When a pair of neutral Cr and Sb atoms in vacuum (in the lowest electronic state located) is calculated with scalar-relativistic r²SCAN, the highest occupied orbital energy (2.2 Å apart) is -5.27 eV and the highest occupied orbital energy (2.4 Å apart) is -5.14 eV.
We ran optB86b-vdW on r²SCAN geometries on vacancy-assisted Al migration in titanium nitride TiN (Fm-3m) (Ti-site substitutional–vacancy pair, vacancy also on the Ti site) (remark: the same calculation in r2SCAN missed its lab check) and found that its activation energy of diffusion at a fixed vacancy concentration is 3.69 eV.
When charge-compensated Y/Ga co-doped polar orthorhombic Hf0.5Zr0.5O2 (Pca2_1) with Y on 6.25% and Ga on 6.25% of cation sites and vacancies on 3.12% of O sites (cell and ions relaxed to zero stress, single Hf14Zr14Y2Ga2O62 SQS cell) is calculated with PBEsol (remark: not checked against measurements), the Hill bulk modulus is 196 GPa and the Hill shear modulus is 86 GPa.
When the gas-phase ion-pair formation e⁻ + SiMe2(OH) → SiMe(OH)⁺ + CH3⁻ + e⁻ is calculated with CCSD(T)//ωB97X-D3(BJ) (remark: not checked against measurements), the thermochemical threshold energy at 0 K is 10.37 eV.
We ran r²SCAN on vacancy-assisted Co migration in Ta (Im-3m) (Ta-site substitutional–vacancy pair, vacancy also on the Ta site) and found that its Bader charge of Co (at the transition state) is -0.58 e, its magnetic moment of Co (at the transition state) is 1.71 μB, its relaxation volume (at the transition state) is -12.5 Å³ and its shortest Co-Ta distance (at the transition state) is 2.69 Å.
When [MoOCl(OH)3(H2O)]⁻ in aqueous solution (distorted octahedral, S = 1/2) is calculated with ωB97M-V/SMD//B3LYP-D4 with no outer waters, the intrinsic atomic orbital charge on Mo is 1.70 e, the intrinsic atomic orbital charge on the Cl ligand is -0.61 e, the intrinsic atomic orbital charge on the oxo ligand is -0.61 e, the mean intrinsic atomic orbital charge per hydroxide ligand is -0.51 e, the intrinsic atomic orbital charge on the water ligand is 0.06 e and the intrinsic atomic orbital charge on the most positive H is 0.415 e.
We ran LAK on r²SCAN geometries on a Ga atom (bonded to 4 O; 3.44 Å from the defect) at interstitial H (charge -1; as a hydroxyl; nearest metals In at 2.5 Å, In at 2.7 Å, Ga at 2.9 Å, In at 3.0 Å and Ga at 3.0 Å) in low-density non-crystalline InGaZnO4 (mass density 5.53 g/cm³) (remark: such values missed their lab check; a learned potential made the glass; it may ionize in a larger cell; metals trap two of the electrons, and in HSE06 such forms are almost never as stable as charge +1; the sign means little, as η is near 1) and found that its quadrupole coupling C_Q of ⁷¹Ga is -22.4 MHz.
When the gas-phase dissociative electron attachment e⁻ + AlH2Et → AlH2 + C2H5⁻ is calculated with PBE0-D3(BJ)//ωB97X-D3(BJ) (remark: not checked against measurements), the thermochemical threshold energy at 0 K is 3.46 eV.